Computed values

HfO2/SiO2 doped with La on (001)-oriented Si, O atom (bonded to 2 Si at 1.62 to 1.82 Å and 1 La at 2.48 Å; 0.4 Å into the amorphous SiO2 from the SiO2/HfO2 interface nearest the channel's lower face) in a stack; DFT-HSE06 (remark: one small model of the interface); oxygen partial atomic charge (IAO scheme, ground state) -0.87 e
model 2 of the SiO2/Si(110) interface, O atom (bonded to 2 Si at 1.62 to 1.65 Å with an angle of 150°; 3.5 Å from the defect's centre; 0.1 Å into the amorphous SiO2 from the interface) at a Si dangling bond (backed by three Si, a centre of the Pb family) (charge 0; spin moment 1 μB; 1.2 Å into the Si from the interface) in a stack; DFT-HSE06 (remark: one small model of the interface); oxygen partial atomic charge (IAO scheme, ground state) -0.91 e